Simulation summary

Compound; Space group; System; Method; Remark; Result
NaNCO; #160; (0001) plane strained biaxially by -1.2%; DFT-LDA; -; calculated min. direct gap 4.522 eV
C6Cl2N2S4; #14; -; DD-r2SCANH; -; calculated band gap Eg 1.8 eV
W3Se3S2Te; #8; +4.5% [100]/[010] shear strain; rev-vdW-DF2; -; CBM effective mass 0.61 mₑ
hcp titanium; -; -; WC+SOC; -; "density of states within about 0.2 eV of the Fermi energy 1.168 states/eV per atom; mean magnitude of the group velocity on the Fermi surface 2.450 10⁵ m/s"
Li5SbO5; #12; constrained to the Li5BiO5 lattice; HSE; doubtful; hole effective mass (harmonic mean over directions) 2.155 mₑ
Ca2Cd4Zn3Ga; P-4m2; -; SCAN; doubtful; density of states within about 0.2 eV of the Fermi energy 0.402 states/eV per atom
strontium magnesium titanium oxide (SrMg2Ti2O7); #8; Cm configuration, 50% heteroatomic pairs; GGA-PBEsol; doubtful: it relaxed to a cell whose proportions differ from the given one's by over 8%; V/N 11 Å3/atom
Al7PBi2Sb4; #160; -; PET-OMAD-S (machine-learned potential); -; "G_Hill 25.94 GPa; E_Hill 66.37 GPa; c11 88.04 GPa; c12 32.21 GPa; c13 28.36 GPa; c33 97.51 GPa"
indium gallium selenide (In3GaSe4); #160; -; r2SCAN-L; doubtful: it includes the strain energy of another functional's geometry; E_f -0.6 eV/atom
potassium hexachlororuthenate(IV); #164; -; GGA-PBEsol; -; E_f -1.2 eV/atom
beryllium zinc mercury sulfide (Be2ZnHg5S8); #5; -; r²SCAN; -; hole effective mass (harmonic mean over directions) 0.314 mₑ
Cd2Mg4S3Se3; #156; -; PET-MAD-S 1.6+D3(BJ) (machine-learned potential); -; E_f -1.3 eV/atom
Sn3Ge2SiN8; #160; +1% strain applied along the [1-100] axis; GGA-PBEsol; -; CBM effective mass 0.20 mₑ
V5Al2C3; R-3m; -; r2SCAN+D3(BJ)-ATM; doubtful: it includes the strain energy of another functional's geometry; E_f -0.6 eV/atom
potassium iron selenide (K2FeSe2); #72; -; GGA-PBEsol; -; Debye temperature from elastic constants 195.0 K
ZnCd4S4Se; #1; -1.5% strain applied along the [010] axis; HSE; -; "longest S bond length in the first coordination shell 2.553 angstrom; strain averaged over the two transverse directions 0.508 %"